Computed values

When monoclinic Cd2Te3Zn (space group Cc) (evaluated at temperature T = 300 K) is calculated with r2SCAN+rVV10, the median free path (heat carriers) is 170 nm, the median speed (heat carriers) is 1.7 km/s and the median lifetime (heat carriers) is 92 ps.
We ran r2SCAN on orthorhombic O4SeSiSm2 (space group Pbcm) and found that its mean phonon frequency (Sm) is 129 cm-1, its mean phonon frequency (Si) is 587 cm-1, its mean phonon frequency (O) is 485 cm-1 and its mean phonon frequency (Se) is 132 cm-1.
When hexagonal GeO9Rb2Si3 (space group P63/m) is calculated with HSE06, the electronic permittivity is 2.67, the refractive index is 1.64, the birefringence is 0.012, the reflectance below the gap is 0.058 and the electronic polarisability is 16.8 Å³ per formula unit.
When rhombohedral B2MgO6Pt (space group R-3) is calculated with HSE06, the electronic permittivity is 4.03, the refractive index is 2.01, the birefringence is 0.278, the reflectance below the gap is 0.112 and the electronic polarisability is 11.1 Å³ per formula unit.
We ran PBEsol on tetragonal Co2FeGa (space group P4/mmm) and found that its plasma energy (carriers by spin, majority) is 4.0 eV, its states at Fermi level (carriers by spin, majority) is 0.24 per eV per atom, its electron phonon coupling lambda (carriers by spin, majority) is 0.17, its transport electron phonon coupling (carriers by spin, majority) is 0.20, its plasma energy (carriers by spin, minority) is 1.4 eV and its states at Fermi level (carriers by spin, minority) is 0.15 per eV per atom.
When triclinic NiO24P6W3 (space group P1) is calculated with r2SCAN+U and HSE06, the largest shear thickness coupling k2 is 1.5 %, the largest clamped film e31f is 0.35 C/m² and the largest harvesting figure is 1.2 GPa.
When trigonal Ba3Bi2MgO9 (space group P-3m1) is calculated with r2SCAN, the states at Fermi level with spin-orbit coupling is 0.012 per eV per atom.
We ran r2SCAN + SOC on electrons in the conduction band of orthorhombic DyLiO2 (space group Pnma) and found that its Seebeck coefficient at 600 K (doping 1e+18 per cm³) is -656 μV/K, its Seebeck coefficient at 600 K (doping 1e+19 per cm³) is -458 μV/K, its Seebeck coefficient at 600 K (doping 1e+20 per cm³) is -266 μV/K and its Seebeck coefficient at 600 K (doping 1e+21 per cm³) is -106 μV/K.
When trigonal LaO6PtSb (space group P312) (evaluated at temperature T = 300 K) is calculated with r2SCAN, the cubic forces at classical thermal displacements percent of harmonic is 13, the four phonon percent of heat carrying phonons scattering is 4 and the tunnelling percent of conductivity is 1.
When tetragonal AlInS4Zn (space group I-4) is calculated with HSE06, the electronic permittivity is 4.94, the refractive index is 2.22, the birefringence is 0.033, the reflectance below the gap is 0.144 and the electronic polarisability is 21.3 Å³ per formula unit.
When orthorhombic As4In2Sr3 (space group Pnnm) is calculated with r2SCAN+rVV10, the rms displacement along one axis at 298 K (Sr) is 0.108 Å, the rms displacement along one axis at 298 K (In) is 0.098 Å and the rms displacement along one axis at 298 K (As) is 0.097 Å.
When holes in chalcopyrite MgSiP2 (space group I-42d) is calculated with PBEsol on HSE06 bands + SOC, the drift mobility at 300 K (a) is 220 cm²/(V s) and the drift mobility at 300 K (c) is 350 cm²/(V s).
We ran r2SCAN on triclinic As2CuMg2O8 (space group P-1) (evaluated at temperature T = 600 K) and found that its lattice thermal conductivity is 5.3 W/(m K), its isotopically pure lattice thermal conductivity is 5.4 W/(m K), its lattice thermal conductivity in 100 nm grains is 4.1 W/(m K), its lattice thermal diffusivity is 1.7 mm²/s, its isochoric heat capacity is 3.13 MJ/(m³ K) and its heat capacity weighted anharmonic linewidth percent of frequency is 3.2.
We ran r2SCAN on tetragonal Cs3F7Si (space group P4/mbm) and found that its isochoric specific heat at 298 K is 0.409 J/(g K).
We ran r2SCAN on Y3O2F5 (space group Pnma) and found that its mean on site force constant (Y) is 261 N/m, its mean on site force constant (O) is 197 N/m and its mean on site force constant (F) is 99 N/m.
When cubic ordered Cd0.125Zn0.875Se (space group F-43m) is calculated with r2SCAN, the static permittivity is 9.6.